First-principles data

- Mn4 Pt3 (space group No. 146): r2SCAN meta-GGA (remark: not the ground state) D_calc 12.56 g/cm³, avg. NN distance r_NN 2.704 Å, unit-cell parameter a 7.331 Å, c-axis lattice parameter 6.863 Å, average nearest-neighbor distance at the 12-coordinate Mn site 2.791 Å
- Ta4 Ti1 W5 (space group No. 123): r2SCAN meta-GGA (remark: doubtful: two programs disagree under PBEsol) optical constant n at 589 nm 2.724, k (589 nm) 2.656, k (193 nm) 3.435
- Ba2 Fe1 O6 Pb1 (space group No. 225), at 3 GPa: DFT (PBEsol) (remark: not the ground state) average DOS within approximately ±0.2 eV of the Fermi level 0.149 states/eV per atom, spin polarization near E_F -43.22 %, largest on-site spin moment 2.590 μ_B
- As1 Mo1 O5 (space group No. 15), at 4 GPa: optB88-vdW magnetic moment 0.1 μ_B/atom
- copper molybdate-III, +2% biaxial strain in the (001) plane: DFT (PBEsol) magnetic moment 0.0 μ_B/atom
- Ca2CdO3 (space group C2/c): r2SCAN meta-GGA enthalpy of formation -2.6 eV per atom
- Au1 Ni3 (space group No. 194): r2SCAN+rVV10 enthalpy of formation 0.1 eV per atom
- Pb4Se3Te (space group P2/c): r2SCAN meta-GGA total-energy difference E − E(ordered Imm2) -8.405 meV per atom